First-principles data

In2O3 in the amorphous state, In atom (bonded to 6 O; 2.51 Å from the defect) at interstitial H (charge +1; as a hydroxyl; nearest metals In at 2.5 Å, In at 2.5 Å, In at 2.6 Å, In at 2.7 Å and In at 2.8 Å); DFT (r2SCAN) (remark: not checked against measurements; a learned potential made the glass; without the cell's charged background, about 0.2 eV higher per unit of positive charge; with the core hole its sign may differ); initial-state In 1s binding-energy shift (relative to its element's mean in the defect-free film) 0.40 eV; initial-state In 1s binding-energy shift (relative to the same atom without the defect) 0.08 eV
amorphous InGaZnO4 of low density (5.53 g/cm³), In atom (bonded to 6 O; 3.66 Å from the defect) at an O vacancy holding one H (charge -1; as H on metal; the missing O was bonded to 3 In and 1 Ga; nearest metals Ga at 1.9 Å, In at 2.6 Å, In at 2.7 Å, In at 3.1 Å and Ga at 3.2 Å); DFT (r2SCAN) (remark: not checked against measurements; a learned potential made the glass; metals trap two of the electrons, and in HSE06 such forms are almost never as stable as charge +1; includes a lasting rearrangement of the glass; without the cell's charged background, about 0.2 eV higher per unit of positive charge; with the core hole its sign may differ); initial-state In 1s binding-energy shift (relative to its element's mean in the defect-free film) -0.23 eV; initial-state In 1s binding-energy shift (relative to the same atom without the defect) 0.00 eV
amorphous indium-gallium oxide (3:1 In:Ga), In atom (bonded to 6 O; to 5 O without the defect; 3.67 Å from the defect) at interstitial H (charge -1; as H on metal; nearest metals In at 1.8 Å, In at 2.1 Å, In at 3.1 Å, In at 3.5 Å and In at 3.7 Å); DFT (r2SCAN) (remark: not checked against measurements; a learned potential made the glass; usually not the lowest form at this charge; without the cell's charged background, about 0.2 eV higher per unit of positive charge; with the core hole its sign may differ); initial-state In 1s binding-energy shift (relative to its element's mean in the defect-free film) 0.02 eV; initial-state In 1s binding-energy shift (relative to the same atom without the defect) -0.34 eV
a-InGaZnO (In:Ga:Zn = 4:2:3), In atom (bonded to 6 O; 3.93 Å from the defect) at an O vacancy (charge +2; the missing O was bonded to 2 In, 1 Ga and 1 Zn; nearest metals Zn at 2.0 Å, In at 2.2 Å, Ga at 2.3 Å, In at 2.6 Å and Zn at 3.1 Å); DFT (r2SCAN) (remark: not checked against measurements; a learned potential made the glass; without the cell's charged background, about 0.2 eV higher per unit of positive charge; with the core hole its sign may differ); initial-state In 1s binding-energy shift (relative to its element's mean in the defect-free film) -0.22 eV; initial-state In 1s binding-energy shift (relative to the same atom without the defect) 0.00 eV
a-InGaZnO (In:Ga:Zn = 10:1:1), In atom (bonded to 6 O; 3.72 Å from the defect) at interstitial H (charge -1; as H on metal; nearest metals In at 1.8 Å, In at 2.1 Å, In at 2.9 Å, In at 2.9 Å and In at 3.2 Å); DFT (r2SCAN) (remark: not checked against measurements; a learned potential made the glass; usually not the lowest form at this charge; without the cell's charged background, about 0.2 eV higher per unit of positive charge; with the core hole its sign may differ); initial-state In 1s binding-energy shift (relative to its element's mean in the defect-free film) -0.20 eV; initial-state In 1s binding-energy shift (relative to the same atom without the defect) 0.06 eV
amorphous In-Ga-Zn oxide (In:Ga:Zn = 3:1:2), In atom (bonded to 5 O; 3.58 Å from the defect) at an O vacancy (charge +2; the missing O was bonded to 2 In and 2 Zn; nearest metals Zn at 1.9 Å, In at 2.2 Å, In at 2.3 Å, Zn at 2.5 Å and In at 3.6 Å); DFT (r2SCAN) (remark: not checked against measurements; a learned potential made the glass; without the cell's charged background, about 0.2 eV higher per unit of positive charge; with the core hole its sign may differ); initial-state In 1s binding-energy shift (relative to its element's mean in the defect-free film) 0.14 eV; initial-state In 1s binding-energy shift (relative to the same atom without the defect) 0.20 eV
a-InGaZnO (In:Ga:Zn = 2:1:1), In atom (bonded to 5 O and 1 H; to 5 O without the defect; 2.13 Å from the defect) at interstitial H (charge -1; as H on metal; nearest metals In at 1.7 Å, In at 2.1 Å, Zn at 2.5 Å, In at 3.2 Å and In at 3.4 Å); DFT (r2SCAN) (remark: not checked against measurements; a learned potential made the glass; usually not the lowest form at this charge; includes a lasting rearrangement of the glass; without the cell's charged background, about 0.2 eV higher per unit of positive charge; with the core hole its sign may differ); initial-state In 1s binding-energy shift (relative to its element's mean in the defect-free film) -0.19 eV; initial-state In 1s binding-energy shift (relative to the same atom without the defect) -0.19 eV
a-InGaZnO (In:Ga:Zn = 2:1:2), In atom (bonded to 5 O; 3.65 Å from the defect) at an O vacancy holding one H (charge -1; as H on metal; the missing O was bonded to 1 In, 1 Ga and 2 Zn; nearest metals Ga at 1.5 Å, In at 1.9 Å, Zn at 2.2 Å, In at 3.0 Å and In at 3.6 Å); DFT (r2SCAN) (remark: not checked against measurements; a learned potential made the glass; metals trap two of the electrons, and in HSE06 such forms are almost never as stable as charge +1; without the cell's charged background, about 0.2 eV higher per unit of positive charge; with the core hole its sign may differ); initial-state In 1s binding-energy shift (relative to its element's mean in the defect-free film) 0.27 eV; initial-state In 1s binding-energy shift (relative to the same atom without the defect) 0.07 eV
amorphous indium-zinc oxide (2:1 In:Zn), In atom (bonded to 4 O and 1 H; to 6 O without the defect; 2.02 Å from the defect) at an O vacancy holding one H (charge -1; as H on metal; the missing O was bonded to 3 In; nearest metals In at 2.0 Å, In at 2.0 Å, In at 2.2 Å, In at 3.3 Å and In at 3.8 Å); DFT (r2SCAN) (remark: not checked against measurements; a learned potential made the glass; the structure isn't a minimum in HSE06; it may ionize in a larger cell; metals trap two of the electrons, and in HSE06 such forms are almost never as stable as charge +1; includes a lasting rearrangement of the glass; without the cell's charged background, about 0.2 eV higher per unit of positive charge; with the core hole its sign may differ); initial-state In 1s binding-energy shift (relative to its element's mean in the defect-free film) 0.26 eV; initial-state In 1s binding-energy shift (relative to the same atom without the defect) 0.65 eV
a-InGaZnO (In:Ga:Zn = 3:1:1), In atom (bonded to 4 O and 1 H; to 5 O without the defect; 1.87 Å from the defect) at an O vacancy holding two H (charge 0; as two H on metals; the missing O was bonded to 3 In; nearest metals In at 2.0 Å, In at 2.2 Å, In at 2.5 Å, Zn at 2.6 Å and In at 3.6 Å); DFT (r2SCAN) (remark: not checked against measurements; a learned potential made the glass; with the core hole its sign may differ); initial-state In 1s binding-energy shift (relative to its element's mean in the defect-free film) 0.55 eV; initial-state In 1s binding-energy shift (relative to the same atom without the defect) 0.45 eV
a-InGaZnO (In:Ga:Zn = 5:1:3), In atom (neighbours O at 1.99, 2.09, 2.15, 2.17 and 2.23 Å; nearest metal Zn at 2.93 Å; 2.33 Å from the defect) at an O vacancy (charge +2; the missing O was bonded to 3 In and 1 Zn; nearest metals In at 2.3 Å, In at 2.3 Å, Zn at 2.6 Å, In at 2.6 Å and In at 3.7 Å); DFT (r2SCAN) (remark: not checked against measurements; a learned potential made the glass; without the cell's charged background, about 0.2 eV higher per unit of positive charge; with the core hole its sign may differ); initial-state In 1s binding-energy shift (relative to its element's mean in the defect-free film) 0.17 eV; initial-state In 1s binding-energy shift (relative to the same atom without the defect) 0.73 eV
amorphous indium-gallium oxide (1:1 In:Ga), In atom (bonded to 6 O; to 5 O without the defect; 3.90 Å from the defect) at an O vacancy holding one H (charge -1; as H on metal; the missing O was bonded to 1 In and 2 Ga; nearest metals In at 1.5 Å, Ga at 1.7 Å, Ga at 2.7 Å, Ga at 3.5 Å and In at 3.7 Å); DFT (r2SCAN) (remark: not checked against measurements; a learned potential made the glass; metals trap two of the electrons, and in HSE06 such forms are almost never as stable as charge +1; without the cell's charged background, about 0.2 eV higher per unit of positive charge; with the core hole its sign may differ); initial-state In 1s binding-energy shift (relative to its element's mean in the defect-free film) -0.35 eV; initial-state In 1s binding-energy shift (relative to the same atom without the defect) -0.16 eV
amorphous In-Zn oxide (In:Zn = 5:1), In atom (bonded to 6 O; 3.99 Å from the defect) at an O vacancy (charge 0; the missing O was bonded to 4 In; nearest metals In at 2.0 Å, In at 2.1 Å, In at 2.3 Å, In at 2.4 Å and In at 3.5 Å); DFT (r2SCAN) (remark: not checked against measurements; a learned potential made the glass; it may ionize in a larger cell; with the core hole its sign may differ); initial-state In 1s binding-energy shift (relative to its element's mean in the defect-free film) -0.02 eV; initial-state In 1s binding-energy shift (relative to the same atom without the defect) 0.08 eV
amorphous In-Ga-Zn oxide (In:Ga:Zn = 4:1:1), In atom (bonded to 5 O; to 6 O without the defect; 2.35 Å from the defect) at an O vacancy (charge 0; the missing O was bonded to 4 In; nearest metals In at 1.7 Å, In at 1.9 Å, In at 2.4 Å, In at 2.7 Å and In at 3.5 Å); DFT (r2SCAN) (remark: not checked against measurements; a learned potential made the glass; with the core hole its sign may differ); initial-state In 1s binding-energy shift (relative to its element's mean in the defect-free film) 0.20 eV; initial-state In 1s binding-energy shift (relative to the same atom without the defect) 0.62 eV
amorphous indium-zinc oxide (1:1 In:Zn), In atom (with a share of the trapped electrons; neighbours O at 2.17, 2.18, 2.19, 2.49 and 2.53 Å; nearest metal Zn at 2.98 Å; 1.95 Å from the defect) at an O vacancy (charge 0; the missing O was bonded to 2 In and 2 Zn; nearest metals Zn at 1.6 Å, In at 2.0 Å, Zn at 2.1 Å, In at 2.3 Å and Zn at 3.4 Å); DFT (r2SCAN) (remark: not checked against measurements; a learned potential made the glass; it may ionize in a larger cell; with the core hole its sign may differ); initial-state In 1s binding-energy shift (relative to its element's mean in the defect-free film) 0.53 eV; initial-state In 1s binding-energy shift (relative to the same atom without the defect) 0.31 eV